Simulation summary

beta-gallium sesquioxide, complex formed by gallium-site beryllium and gallium-site hafnium, charge +1, spin 1/2, on the Ga site with 4 O at a mean 1.84 Å and the Ga site with 6 O at a mean 2.00 Å, about C1 symmetry, nucleus: Ga with 6 O at 1.91 to 2.11 Å, 2.11 Å from the atom with the most spin | HSE (remark: the isotropic part lacks core polarization) | principal ⁶⁹Ga hyperfine value (smallest in size) -44.4 MHz | principal ⁶⁹Ga hyperfine value (middle in size) -44.7 MHz | principal ⁶⁹Ga hyperfine value (largest in size) -46.9 MHz